Computed values

crystal & space group & system & theory & remark & result \\
\hline
monoclinic In5Cl3I2 & No. 12 & (100) face, 19.0 Å film & SCAN+rVV10 & - & theoretical band gap 2.0 eV \\
trigonal Nb2Cr2C3Si & No. 156 & point defect Mn_Cr (site 2 of 4), 8.33% Mn & r²SCAN & - & lattice parameter a 3.084 Å; lattice parameter c 22.23 Å; average distance from the dopant site to its 6 nearest neighbors 2.138 Å; change in average atomic volume -0.043 % \\
Mg2LaPd & Cmcm & - & LDA & - & electronic DOS in a window of about ±0.4 eV centered on the Fermi energy 0.609 states/eV per atom \\
tetragonal AlPt2ScCa & No. 119 & point defect Ca_Sc (q = 0), 45-atom cell, from the pure elements & LDA & doubtful: it includes the strain energy of another functional's geometry & formation enthalpy 1.0 eV \\
ReMoS4 & - & point defect Mo_Re (q = 0) (site 2 of 2) in a sheet, 36-atom cell & TASK & doubtful: a missing or small moment may come from starting with too little spin, or none & work function Φ 4.4 eV \\
tetragonal FeCaPN & No. 129 & - & r²SCAN & - & bulk modulus B_0 147 GPa \\
rhombohedral Ru3Ti2Sb2 & No. 160 & point defect v_Ru (q = 0) (site 2 of 3), 28-atom cell & PBEsol & - & theoretical energy separation between the highest filled and lowest empty states 0.000 eV \\
rhombohedral GaZnAg2Sc4 & No. 166 & (11-20) face, 4.7 Å film & HISS & doubtful: it includes the strain energy of another functional's geometry & surface energy γ 1.4 J/m2 \\
orthorhombic In2Ni4LaCa & No. 25 & point defect v_Ca (q = 0), 32-atom cell & PBEsol & - & electronic DOS in a window of about ±0.4 eV centered on the Fermi energy 0.799 states/eV per atom \\
Ag6GaAl & P4/mmm & Li substituting for Ag (next to 8 Ag and 4 Ga), 1 in 24 & PBEsol & - & substitution energy E_sub -0.7 eV \\
tetragonal AgTiZr & No. 129 & (110) face, 9.8 Å film & HSE06 & - & work function Φ 4.0 eV \\
PtSn2S4Se2 & - & point defect v_S (q = 0) (site 2 of 4) in a sheet, 27-atom cell & HSE12 & doubtful & conduction band minimum below the vacuum level 4.5 eV \\
rhombohedral GaIn3Mg2O8 & No. 166 & point defect Ga_In (q = 0), 56-atom cell & r²SCAN & - & theoretical largest spacing between adjacent energy levels near the Fermi level 2.670 eV; theoretical energy separation between the highest filled and lowest empty states 2.670 eV \\
triclinic GaPd8Te2 & No. 2 & (001) face, 12.7 Å film & rev-vdW-DF2 & - & electronic DOS in a window of about ±0.2 eV centered on the Fermi energy 0.461 states/eV per atom \\
tetragonal PtRh2Ir & No. 123 & (110) face, 3.8 Å film & HSEsol+SOC & - & electronic DOS in a window of about ±0.2 eV centered on the Fermi energy 0.993 states/eV per atom \\
triclinic CrInBF6 & No. 1 & point defect O_F (site 4 of 6), 16.7% O & LDA & - & total spin moment per cell 3 μB; largest atomic spin magnetic moment 3.169 μB \\
orthorhombic InCoIrHf & No. 44 & - & PBEsol & - & c44 102.2 GPa; largest atomic spin magnetic moment 0.976 μB; ν (Hill average) 0.333; v_L (polycrystal) 4.514 km s⁻¹; polycrystalline transverse sound velocity 2.259 km s⁻¹; Θ_D (elastic) 300.3 K \\
AlScGe & - & slab model of the (100) surface, about 8 Å thick (on the ordered crystal's own axes), with Tl for the outermost Al & PBEsol & - & work function Φ 3.2 eV \\
ZrSSe & - & 2D sheet & PBEsol & doubtful & ionization potential (IP) 5.8 eV \\
rhombohedral Al3Cu2Ni2 & No. 160 & (11-20) face, 6.7 Å film & PBEsol & - & electronic DOS in a window of about ±0.2 eV centered on the Fermi energy 0.683 states/eV per atom \\
rhombohedral Co3Fe & No. 166 & point defect v_Co (q = 0) (next to 12 Co), 36-atom cell, Fe-rich & PBEsol & - & formation enthalpy 2.2 eV \\
TiNi5 & - & (010) film, about 10 Å thick & r²SCAN & - & work function Φ 4.6 eV \\
RbO4I & I41/a & (001) surface, 9.7 Å film & PBEsol & - & ionization potential (IP) 7.6 eV \\
orthorhombic PdSr3Ba2 & No. 71 & (100) face, 8.8 Å film & HSEsol & - & work function Φ 2.5 eV \\